First-principles data

OH-terminated amorphous HfO2 (6.7 OH nm⁻²), reaction O-H* + Y(MeCp)3 → O-Y(MeCp)2* + MeCpH (Y(MeCp)3 = tris(methylcyclopentadienyl)yttrium) at a full inhibitor layer of aniline (bound by aniline + OH* → C6H6N* + H2O; 4.2 per nm²), 1.19 nm² supercell, gas pressure 10 Pa by transition-state theory on rev-vdW-DF2//r2SCAN+rVV10 (remark: not checked against measurements; a surface atom is drawn up, over an unknown barrier; from a constrained structure, not a true saddle; one patch of a glass that a learned potential made; with estimated vibrations) → Arrhenius activation energy referenced to the adsorbed state at 250 °C 3.16 eV, log k (base 10, k in s⁻¹) for the surface reaction from the adsorbed state at 250 °C -19.3, log10 of the reactive sticking coefficient at 250 °C -31.3
NH2/NH-terminated amorphous Si3N4 (4.3 NH2/nm², 4.3 NH/nm²), reaction N-H* + Ru(EtCp)2 → N-Ru(EtCp)* + EtCpH (Ru(EtCp)2 = bis(ethylcyclopentadienyl)ruthenium) at a full inhibitor layer of (3-aminopropyl)triethoxysilane (bound by APTES → SiC9H22NO3* + H*; 1.7 per nm²), less one molecule per cell,, 1.16 nm² supercell, gas pressure 10 Pa by transition-state theory on optB88-vdW//r2SCAN+rVV10 (remark: not checked against measurements; an unconfirmed saddle; its edge-sharing tetrahedra may be unusually reactive; one patch of a glass that a learned potential made; the slab has a lower form; with estimated vibrations) → Arrhenius activation energy referenced to the adsorbed state at 250 °C 2.34 eV, log k (base 10, k in s⁻¹) for the surface reaction from the adsorbed state at 250 °C -9.6, common logarithm of the rate coefficient for the reverse process (per second) at 250 °C 10.5, log10 of the reactive sticking coefficient at 250 °C -16.7